Calculated properties

Formula	Symmetry	System	Functional	Remark	Result
single Nb adatom on a MoSe2 monolayer	-	-	PBEsol	the same calculation in r2SCAN+rVV10 missed its lab check on metal adatoms; a closer site of lower spin may have been missed	E_ads (vs. isolated atom, negative = bound) -2.690 eV
amorphous In-Ga-Zn oxide (In:Ga:Zn = 2:3:1)	-	Ga atom (bonded to 5 O; 2.64 Å from the defect) at interstitial H (charge -1; as a hydroxyl; nearest metals In at 2.3 Å, Ga at 2.5 Å, Ga at 2.6 Å, Ga at 2.7 Å and Zn at 3.0 Å)	LAK on r²SCAN geometries	such values missed their lab check; a learned potential made the glass; metals trap two of the electrons, and in HSE06 such forms are almost never as stable as charge +1; includes a lasting rearrangement of the glass	C_Q(⁷¹Ga) -16.2 MHz
ligand-transfer intermediate in the gas-phase reaction PtF6 + SiH2I2 → PtF5I + SiH2FI	-	triplet, whose only reacting bonds are the old Pt-F and the new Si-F	ωB97X-D3(BJ)	-	Si–F distance (bond formed in the reaction) 1.69 angstrom; Mayer bond order for the silicon–fluorine bond established in the course of the reaction 0.80
gaseous BCl2(acac)	-	name: (acetylacetonato)dichloroborane	binary-encounter-Bethe (BEB) theory on G0W0 levels//ωB97X-D3(BJ)	not checked against measurements	σ_ion (total, electron impact, 100 eV) 23.0 Å²; σ_ion (total, electron impact, 200 eV) 18.4 Å²; σ_ion (total, electron impact, 500 eV) 10.8 Å²; σ_ion (total, electron impact, 1000 eV) 6.59 Å²
Si0.5Ge0.5(100)-(2×1), with one F on each dimer atom	-	etch step (*Si)GeF3 + HF(g) → *SiH + GeF4(g) (HF breaking the last Ge-Si back bond; once the site has reacted with 2 F2), at the Ge that starts bonded to F at 1.70, F at 1.76, F at 1.76, F at 2.27 and Si at 2.37 Å, whose 2.37 Å bond breaks, 1.22 nm² cell	HSE06-D3(BJ)//r²SCAN+rVV10	its k-points omit Γ, so the gap may be too wide; one random arrangement of the alloy	theoretical thin-slab energy gap before the reaction step, taking surface states into account 2.08 eV; vacuum-referenced highest occupied eigenvalue of the slab prior to the step -7.63 eV; pre-reaction lowest unoccupied energy level of the slab with respect to vacuum -5.55 eV; theoretical band gap of the thin slab at the transition state, including surface states 2.07 eV
diamond-cubic germanium	Fd-3m	complex formed by a H interstitial defect and a substitutional Sn impurity, at the measured lattice, charge 0, spin 1/2, about C3v symmetry, nucleus: H with 1 Ge at 1.64 Å, part of the defect, 4.48 Å from the atom with the most spin	r²SCAN on HSE06 geometries	this charge is never the stable one; sensitive to the k-mesh	¹H isotropic hyperfine coupling constant 324 MHz; ¹H anisotropic hyperfine constant b (A∥ = a + 2b) -0.41 MHz; integrated spin magnetization in the atom's Voronoi volume 0.152 electrons
gaseous BeMe	-	name: methylberyllium	binary-encounter-Bethe (BEB) theory on G0W0 levels//ωB97X-D3(BJ)	not checked against measurements	σ_ion (total, electron impact, 8 eV) 0.0106 Å²; σ_ion (total, electron impact, 10 eV) 0.361 Å²; σ_ion (total, electron impact, 12 eV) 0.712 Å²; σ_ion (total, electron impact, 15 eV) 1.50 Å²; σ_ion (total, electron impact, 20 eV) 2.90 Å²; σ_ion (total, electron impact, 30 eV) 4.59 Å²
layered hexagonal AlN, held flat, with Zr substituted on 6.25% of cation sites and 2.08% of cation sites left vacant for charge compensation	-	0% biaxial strain relative to the wurtzite phase's (0001) plane, one Al44Zr3N48 SQS cell	PBEsol	not checked against measurements	relative energy (wurtzite film = 0) 290.4 meV per formula unit
gas-phase reaction of MoOCl4 with CH3C(O)OH giving MoO(CH3C(O)O)Cl3 and HCl	-	-	PBE0-D3(BJ)//ωB97X-D3(BJ)	the same calculation in ωB97M-V missed its lab check on transition metals' reaction enthalpies	enthalpy change of the reaction at 298 K -1.7 kJ/mol
free-standing (101) slab of polar orthorhombic (Pca21) Hf0.5Zr0.5O2 with 8 cation layers	-	polar axis ∥ c, Hf–Zr alternating planes, +1.5% biaxial strain, 1(OH⁻ on +P face + H⁺ on −P face) per 38 Å²	r²SCAN+rVV10	not checked against measurements; the bare film is only metastable; sensitive to the arrangement of H	IE shift vs. bare film (from bulk E_v, avg. of both faces) 0.15 eV
bare InAs(110)	-	etch step *InF2 + F2(g) → *InF2-F + F (on 1 As and 1 In) (F2 splitting its F-F bond; once the site has reacted with 2 F2), 1.57 nm² cell	r²SCAN+rVV10	-	length of the newly formed In-F bond in the product 1.95 angstrom
CoCl2(10-14) with one added CoCl2 unit	-	reaction Co(en)* + 2 Cl* → CoCl2(en)(g) (en = ethylenediamine) at the added Co atom (originally bonded to 4 Cl), 1.49 nm² cell	RPBE//r²SCAN+rVV10	not checked against measurements; its electronic state is in doubt	E_des of the etch product 0.13 eV
amorphous InGaZnO4 capped with amorphous SiO2	-	Ga atom (bonded to 5 O at 1.87 to 2.04 Å; bonded to the added O; 3.0 Å into the amorphous InGaZnO4 from the interface) at interstitial O (charge -2; 1.8 Å into the amorphous InGaZnO4 from the interface) in a stack	HSE06 ΔSCF	atoms' shifts narrowly missed their lab check; one small model of the interface; includes a wider rearrangement of the stack	Ga 2p binding energy shift relative to the average inside the defect-free amorphous InGaZnO4 -1.03 eV
gaseous Ni(OH)(dmap)	-	name: (1-dimethylamino-2-propoxo)(hydroxo)nickel	ωB97M-V without VV10//ωB97X-D3(BJ)	not checked against measurements	mean static electronic polarizability volume α′ 15.5 Å^3
amorphous Al2O3 bearing 7.2 OH groups per square nanometer	-	Ti atom (bonded to 4 O, and to O of the surface) of intact adsorbed Ti(OiPr)4, surface coverage 0.45 nm⁻²	HSE06 ΔSCF on r²SCAN+rVV10 geometries	its lab check passed, but had no case like this; one small patch, and a learned potential made the glass; the surface is metastable, as it has a lower form; its calibration, in a metal, may not carry over; a bond of the surface opens; less sure, as electrons probably drifted into a level that the hole pulls down; less sure for a transition metal in a compound	Ti 2p3/2 binding energy (referenced to the vacuum level of the adsorbate-free surface, calibrated to one measured line) 463.42 eV
CdF2(111) slab	-	reaction Cd* + 2 F* + pyridine(g) → Cd vacancy + CdF2(py)(g) (py = pyridine) at a top Cd atom (originally bonded to 7 F), 1.50 nm² supercell	rev-vdW-DF2//r²SCAN+rVV10	not checked against measurements	ΔE_overall per atom removed 2.91 eV